DFT results

SrGeN2 (P2_1/c), neutral N-site vacancy (3-fold site), 32-atom supercell | HSE | calculated width of the largest electronic gap close to EF: 1.222 eV | calculated energy gap between occupied and unoccupied states: 1.023 eV | total magnetization of the cell: 1 μB | maximum site-projected spin moment: 0.114 μB
Pt2SnSi2 (P63/mmc), Al substituting for Sn, 1 in 8 | GGA-PBEsol | density of states within about 0.4 eV of the Fermi energy: 0.299 states/eV per atom
K2Ti2O5 (potassium dititanate) (C2/m), (010) surface plane, 5.7 Å thick film | HSE | mean NN distance: 1.973 angstrom | separation of the film's two opposite outermost atomic planes: 4.715 angstrom | minimum distance between any two atoms: 1.687 angstrom
Ba2Se3S (P1) | WC | calculated width of the largest electronic gap close to EF: 0.795 eV | calculated energy gap between occupied and unoccupied states: 0.795 eV
lanthanum tin telluride La8Sn5Te (I-4), neutral La-site vacancy (site 1 of 2), 28-atom supercell | GGA-PBEsol | density of states within about 0.4 eV of the Fermi energy: 0.753 states/eV per atom
intermetallic La6Ir2PtNi (R3), Au replacing Pt, 1/4 substitution | r²SCAN | density of states within about 0.4 eV of the Fermi energy: 0.765 states/eV per atom
Ag2CuSiS4 (I-4), Sb replacing Si, 1/4 substitution | rVV10 | density of states within about 0.4 eV of the Fermi energy: 0.543 states/eV per atom
MnSi2 (manganese disilicide) (I4/mmm), (001) surface plane, 7.3 Å thick film | LDA | magnetization M: 0.00 μB per atom
hafnium zirconium titanium selenide Hf2ZrTiSe8 (P2/m), Y replacing Hf, 1/6 substitution | HSE06+D3(BJ) (remark: doubtful: it includes the strain energy of another functional's geometry) | ΔE_sub: -0.06 eV
WRu5 (P-62m), (10-10) surface, 4.1 Å film | r²SCAN | workfunction: 4.47 eV
strontium iron aluminum oxide Sr2FeAlO6 (P4/mmm) | GGA-PBEsol | maximum site-projected spin moment: 2.364 μB
delta′-niobium mononitride, Sb replacing Nb, 1/18 substitution | r²SCAN | lattice constant a: 2.982 angstrom | unit-cell parameter c: 5.635 angstrom | mean distance between the dopant and its 6 nearest neighbours: 2.378 angstrom | change in average atomic volume: 1.786 %
intermetallic Fe2CoNi (R3m) | HSE (remark: doubtful: it includes the strain energy of another functional's geometry) | enthalpy of formation: -0.01 eV per atom
tungsten ruthenium boride WRuB4 (P-6m2), Mo replacing W, 1/4 substitution | GGA-PBEsol | ΔE_sub: -0.07 eV
indium chromium sulfide InCrS3, neutral Cr on the In site in a sheet, 20-atom supercell | vdW-DF2 (remark: doubtful) | IP: 6.24 eV
Tl6SI4 (P4/mnc) | r²SCAN | calculated width of the largest electronic gap close to EF: 1.982 eV | calculated energy gap between occupied and unoccupied states: 1.982 eV [experiment: band gap = 2.04 eV (direct)]
CoPt2Al4 (R-3m), (0001) surface, 13.5 Å film | r²SCAN (remark: doubtful) | workfunction: 4.33 eV
intermetallic IrRhNi2 (I-4m2) | GGA-PBEsol | compression modulus: 291 GPa
In2Ga2AlN5 (C2), (100) surface, 3.7 Å film | r²SCAN | IP: 5.38 eV
CsBiSSe (R3m) | MACE-MPA-0 (machine-learned potential) | elastic tensor component C44: 17.51 GPa | polycrystalline Poisson's ratio ν (Hill average): 0.278 | longitudinal wave velocity of the polycrystalline aggregate: 3.138 km/s | vt (polycrystal): 1.739 km/s | ΘD (elastic): 178.9 K
intermetallic Pd3Ag4(010) (Immm), 5.9 Å thick film | HSE (remark: doubtful: it includes the strain energy of another functional's geometry) | surface energy: 1.16 J/m2
scandium iodide Sc2I3 (C2/m), neutral I-site vacancy (site 1 of 3), 30-atom supercell | HSE06+D3(BJ) | calculated width of the largest electronic gap close to EF: 0.878 eV | calculated energy gap between occupied and unoccupied states: 0.878 eV | total magnetization of the cell: 1 μB | maximum site-projected spin moment: 0.241 μB
ZrS2 (P63mc), Cl substituting for S (site 1 of 2), 1 in 16 | LDA (remark: doubtful: it includes the strain energy of another functional's geometry) | ΔE_sub: -0.55 eV
lithium scandium manganese sulfide Li2ScMnS4 (P2/m), Cd replacing Sc, 1/4 substitution | PET-OMat-S (machine-learned potential) | ΔE_sub: 4.28 eV